{"compound": "Tl6PoO6", "space_group": "R-3, #148", "method": "DFT (r2SCAN)", "quadrupole coupling size (O) [MHz]": 6.40, "highest NQR line (O) [MHz]": 1.91}
{"compound": "TlYS2O8", "space_group": "P-3m1, #164", "method": "DFT (r2SCAN)", "quadrupole coupling size (S) [MHz]": 5.68, "highest NQR line (S) [MHz]": 2.84}
{"compound": "Hg4Rb3CsBr12", "space_group": "R32, #155", "method": "r2SCAN+rVV10", "quadrupole coupling size (Rb) [MHz]": 3.44, "highest NQR line (Rb) [MHz]": 1.85}
{"compound": "InCo6Sc12", "space_group": "Im-3, #204", "method": "DFT (r2SCAN)", "quadrupole coupling size (Co) [MHz]": 56.2, "highest NQR line (Co) [MHz]": 11.3, "field gradient Vzz (In) [×10²¹ V/m²]": 0.00}
{"compound": "NaGdTe2", "space_group": "R-3m", "method": "r2SCAN+rVV10", "quadrupole coupling size (Gd) [MHz]": 2.19, "highest NQR line (Gd) [MHz]": 1.19, "field gradient Vzz (Te) [×10²¹ V/m²]": -0.24, "field gradient's asymmetry (Te)": 0.00}
{"compound": "TaNaTeO6", "space_group": "P-31c, #163", "method": "DFT (r2SCAN)", "quadrupole coupling size (O) [MHz]": 5.73, "highest NQR line (O) [MHz]": 1.70}
{"compound": "NbBr2Cl2", "space_group": "Immm", "method": "r2SCAN+rVV10", "quadrupole coupling size (Cl) [MHz]": 8.46, "highest NQR line (Cl) [MHz]": 4.27}
{"compound": "RuAgNaBr6", "space_group": "P-31c, #163", "method": "r2SCAN+rVV10", "quadrupole coupling size (Br) [MHz]": 288, "highest NQR line (Br) [MHz]": 148}
{"compound": "TiHf2P2", "space_group": "P4/mbm, #127", "method": "DFT (r2SCAN)", "quadrupole coupling size (Ti) [MHz]": 21.6, "highest NQR line (Ti) [MHz]": 4.63, "field gradient Vzz (P) [×10²¹ V/m²]": 2.49, "field gradient's asymmetry (P)": 0.14}
{"compound": "Am2Mn2BaO7", "space_group": "I4/mmm, #139", "method": "r2SCAN+U", "quadrupole coupling size (Mn) [MHz]": 5.34, "highest NQR line (Mn) [MHz]": 1.60}
{"compound": "kapellasite (Cu3ZnO6H6Cl2)", "method": "r2SCAN+U+rVV10", "quadrupole coupling size (Cl) [MHz]": 6.85, "highest NQR line (Cl) [MHz]": 3.42}
{"compound": "ZnNi9Mn2", "space_group": "P4/mmm, #123", "method": "DFT (r2SCAN)", "quadrupole coupling size (Zn) [MHz]": 0.728, "highest NQR line (Zn) [MHz]": 0.219}
{"compound": "Cu2Ni8Co", "space_group": "C2/m, #12", "method": "DFT (r2SCAN)", "quadrupole coupling size (Cu) [MHz]": 1.94, "highest NQR line (Cu) [MHz]": 1.07}
{"compound": "NaGd(SeO4)2", "space_group": "P-1", "method": "DFT (r2SCAN)", "quadrupole coupling size (Gd) [MHz]": 466, "highest NQR line (Gd) [MHz]": 249}
{"compound": "Sc4NSe2S", "space_group": "P2/m", "method": "DFT (r2SCAN)", "quadrupole coupling size (S) [MHz]": 2.89, "highest NQR line (S) [MHz]": 1.65}
{"compound": "Ti2Al5NaO12", "space_group": "Pbam, #55", "method": "DFT (r2SCAN)", "quadrupole coupling size (Ti) [MHz]": 8.80, "highest NQR line (Ti) [MHz]": 1.88}
{"compound": "RbSbAs2O8", "space_group": "P-3, #147", "method": "DFT (r2SCAN)", "quadrupole coupling size (Sb) [MHz]": 18.4, "highest NQR line (Sb) [MHz]": 5.52, "field gradient Vzz (As) [×10²¹ V/m²]": -13.2, "field gradient's asymmetry (As)": 0.00, "quadrupole coupling size (As) [MHz]": 99.5, "highest NQR line (As) [MHz]": 49.8}
{"compound": "HgBiN", "space_group": "C2/m, #12", "method": "r2SCAN+rVV10", "quadrupole coupling size (N) [MHz]": 5.55, "highest NQR line (N) [MHz]": 4.21}
{"compound": "CuPt-ordered In0.5Ga0.5As", "space_group": "R3m, #160", "method": "r2SCAN+rVV10", "quadrupole coupling size (Ga) [MHz]": 4.93, "highest NQR line (Ga) [MHz]": 2.47}
{"compound": "Zn2PdMgSr", "space_group": "Imm2, #44", "method": "DFT (r2SCAN)", "quadrupole coupling size (Mg) [MHz]": 2.38, "highest NQR line (Mg) [MHz]": 0.632, "field gradient Vzz (Pd) [×10²¹ V/m²]": 5.93, "field gradient's asymmetry (Pd)": 0.89, "quadrupole coupling size (Pd) [MHz]": 94.6, "highest NQR line (Pd) [MHz]": 25.5}
{"compound": "Li3Mn2HfSe6", "space_group": "C2/m", "method": "DFT (r2SCAN)", "quadrupole coupling size (Hf) [MHz]": 106, "highest NQR line (Hf) [MHz]": 22.1}
{"compound": "La2Rh3PdSn4", "space_group": "P-4m2", "method": "DFT (r2SCAN)", "quadrupole coupling size (Pd) [MHz]": 87.5, "highest NQR line (Pd) [MHz]": 26.3}
{"compound": "Pd3Ti3GeSi2", "space_group": "P-62m, #189", "method": "DFT (r2SCAN)", "quadrupole coupling size (Pd) [MHz]": 51.3, "highest NQR line (Pd) [MHz]": 14.5, "field gradient Vzz (Ge) [×10²¹ V/m²]": -0.95, "field gradient's asymmetry (Ge)": 0.00, "quadrupole coupling size (Ge) [MHz]": 4.49, "highest NQR line (Ge) [MHz]": 0.748}
{"compound": "C18H14BrNO2S", "space_group": "P-1, #2", "method": "r2SCAN+rVV10", "quadrupole coupling size (S) [MHz]": 32.9, "highest NQR line (S) [MHz]": 17.0, "field gradient Vzz (Br) [×10²¹ V/m²]": 73.3, "field gradient's asymmetry (Br)": 0.16, "quadrupole coupling size (Br) [MHz]": 547, "highest NQR line (Br) [MHz]": 275}